{"formula": "Sn3Se5", "sg": "P21/m", "xc": "r²SCAN+rVV10", "density [g/cm^3]": 5.84, "E_hull (compound itself excluded from the hull) [meV atom⁻¹]": 14, "cohesive energy [eV per atom]": 3.43, "electronic density of states at the Fermi level N(EF) [per eV per atom]": 0.04}
{"formula": "Cd2SeI2", "sg": "I-4m2", "xc": "r²SCAN+D4", "ΔEf [eV per atom]": -0.72}
{"formula": "NbCoAl", "sg": "Imma", "xc": "DFT-r2SCAN", "spin polarisation of the current along its most favourable direction [%]": 0.00, "max. AM spin splitting [eV]": 0.00, "mean altermagnetic spin-splitting energy ⟨ΔE⟩ [eV]": 0.000, "E(lowest non-altermagnetic order) − E(lowest altermagnetic order) [meV per magnetic atom]": -158.4}
{"formula": "GdO", "sg": "P21/m", "xc": "DFT-r2SCAN", "density [g/cm^3]": 6.52, "cohesive energy [eV per atom]": 6.49, "electronic density of states at the Fermi level N(EF) [per eV per atom]": 0.117}
{"formula": "BiICl2(011) slab", "sg": "Cmcm", "xc": "r²SCAN+rVV10", "remark": "perhaps lowered by a distortion", "E_surf [J/m2]": 0.27}
{"formula": "AuSn5Ge", "sg": "P3m1", "case": "non-spin-polarized", "xc": "DFT-r2SCAN", "density [g/cm^3]": 6.84, "cohesive energy [eV per atom]": 3.37, "electronic density of states at the Fermi level N(EF) [per eV per atom]": 0.16}
{"formula": "SrTi3O4", "sg": "C2/m", "xc": "r²SCAN+U", "ΔEf [eV per atom]": -2.72}
{"formula": "FeTa2Te6", "sg": "C2/m", "xc": "r²SCAN+rVV10", "ΔEf [eV per atom]": -0.31}
{"formula": "MnBe3", "sg": "Pmmn", "xc": "DFT-r2SCAN", "maximum local moment m_max [μB]": 2.73, "μ0M [T]": 0.00, "magnitude of the spin polarisation of the Fermi-level density of states [%]": 0.00, "energy of the lowest non-ferromagnetic order relative to the ferromagnetic state [meV per magnetic atom]": -154}
{"formula": "Sr2Fe3PoO6", "sg": "P42/mmc", "xc": "DFT-r2SCAN", "ΔEf [eV per atom]": -2.03}
{"formula": "MnFe3N4", "sg": "I-42m", "xc": "DFT-r2SCAN", "remark": "the magnetic order is undecided", "maximum local moment m_max [μB]": 3.15, "μ0M [T]": 0.11, "magnitude of the spin polarisation of the Fermi-level density of states [%]": 63, "energy of the lowest non-ferromagnetic order relative to the ferromagnetic state [meV per magnetic atom]": -231}
{"formula": "ZnPd2SiO5", "sg": "P2/c", "xc": "DFT-r2SCAN", "theoretical band gap Eg [eV]": 0.00}
{"formula": "AlCr2TiN4", "sg": "P3m1", "xc": "DFT-r2SCAN", "ΔEf [eV per atom]": -1.21}
{"formula": "Mo9Ge", "sg": "C2/m", "xc": "DFT-PBEsol", "electronic density of states at the Fermi level N(EF) [per eV per atom]": 0.56}
{"formula": "Li2Ba2Mn6P4OSe2(118) slab", "sg": "I4/mmm", "xc": "DFT-r2SCAN", "remark": "perhaps lowered by a distortion", "E_surf [J/m2]": 0.90}
{"formula": "InCrF6", "sg": "R-3", "xc": "DFT-r2SCAN", "remark": "the magnetic order is undecided", "maximum local moment m_max [μB]": 2.40, "μ0M [T]": 0.34, "energy of the lowest non-ferromagnetic order relative to the ferromagnetic state [meV per magnetic atom]": 1}
{"formula": "Co4H(211) slab", "sg": "Pm-3m", "xc": "DFT-r2SCAN", "E_surf [J/m2]": 2.24}
{"formula": "ZrSnS4", "sg": "Pmn21", "xc": "r²SCAN+rVV10", "ΔEf [eV per atom]": -1.10}
{"formula": "FeGeTe3", "sg": "R-3", "xc": "r²SCAN+rVV10", "remark": "the magnetic order is undecided", "maximum local moment m_max [μB]": 3.08, "μ0M [T]": 0.00, "magnitude of the spin polarisation of the Fermi-level density of states [%]": 0.00}
{"formula": "Ca2La3Fe2Nb2P2N7", "sg": "I4/mmm", "xc": "DFT-r2SCAN", "maximum local moment m_max [μB]": 2.61, "μ0M [T]": 0.00, "magnitude of the spin polarisation of the Fermi-level density of states [%]": 0.00, "energy of the lowest non-ferromagnetic order relative to the ferromagnetic state [meV per magnetic atom]": -382}
{"formula": "Al11As7Te6", "sg": "F-43m", "xc": "DFT-HSE06", "V/N [Å3/atom]": 27.1}
{"formula": "In8C", "sg": "P42/mcm", "xc": "DFT-r2SCAN", "net spin moment [μ_B/atom]": 0.00}
{"formula": "Ag2HfSiO5", "sg": "P4/nmm", "xc": "DFT-r2SCAN", "V/N [Å3/atom]": 13.4}
{"formula": "CuNi9O10", "sg": "P-1", "xc": "r²SCAN+U", "remark": "not an altermagnet", "spin polarisation of the current along its most favourable direction [%]": 0.00, "max. AM spin splitting [eV]": 0.00, "mean altermagnetic spin-splitting energy ⟨ΔE⟩ [eV]": 0.000}